* LiRu2B2 in No. 127: r²SCAN unscreened plasma energy of free electrons 3.67 eV, least unscreened plasma energy over polarisations 3.56 eV, sunlight absorbed by an opaque piece 48 %, daylight through a 10 nm film 23 %, width of hyperbolic range 0.00 eV, mean interband ε2 from 800 to 2500 nm 22